Simulation summary

intermetallic TaAl₄ in R3̄m was studied in MACE-MPA-0 (machine-learned potential), where its volume equals 16.7 Å³/atom.
Within rev-vdW-DF2, LuAlNb₂O₈ (lutetium aluminum niobium oxide) in Cm (constrained to the LuGaNb₂O₈ lattice) is found to have a calculated smallest direct gap of 3.377 eV.
Within r²SCAN+rVV10, S₃Te₄Zn₇ in Imm2 (remark: doubtful: it includes the strain energy of another functional's geometry) is found to have a formation energy of -0.69 eV/atom.
MnHgCl₂ (manganese mercury chloride) in C2/m ((010) plane strained biaxially by +1.6%) was studied in DFT-r2SCAN, where its highest zone-centre vibration of the computed cell equals 261.6 cm⁻¹ and its largest spin moment on one atom equals 4.559 μB.
BeZn₃S₄ (beryllium zinc sulfide) in I4̄2m was studied in DFT-PBEsol, where its static dielectric constant equals 8.7.
Within DFT-PBEsol, Cu₂AlGaS₄ (copper aluminum gallium sulfide) in I4̄ is found to have a volume of 18.2 Å³/atom.
Within DFT-r2SCAN, ScInZr₂C₄ (scandium indium zirconium carbide) in Cmmm is found to have a density of 6.143 g/cm³, a mean distance to the nearest neighbour of 2.331 Å, a lattice constant a of 6.641 Å, a lattice constant b of 9.452 Å, a lattice constant c of 3.361 Å and a mean distance from the C site to its 6 nearest neighbours of 2.363 Å.
Within DFT-r2SCAN, La2PbTiO6 in R-3 (remark: doubtful) is found to have an electron effective mass of 2.54 m_e.
Hf₃TiTa₄Ge₄ (hafnium titanium tantalum germanide) in I4mm was studied in DFT-r2SCAN, where its volume equals 17.9 Å³/atom.
Within DFT-PBEsol, Al3As2Sb in P31m is found to have a hole mass (harmonic mean over directions) of 0.248 m_e, a shear modulus (Hill average) of 33.81 GPa, a Young's modulus (Hill average) of 86.37 GPa, an elastic constant C11 of 114.2 GPa and an elastic constant C12 of 44.76 GPa.
Within DFT-r2SCAN, Sr2AsBr in R-3m is found to have a lattice constant a of 4.552 Å, a lattice constant c of 22.22 Å, a density of 4.124 g/cm³, a mean distance to the nearest neighbour of 3.144 Å, a shortest distance from Sr to its first shell of neighbours of 3.064 Å and a longest distance from Sr to its first shell of neighbours of 3.381 Å.
Within DFT (LDA), CGe₂Si₄Sn in Cm is found to have a lowest optical phonon at the zone centre (negative if imaginary) of 53.51 cm⁻¹.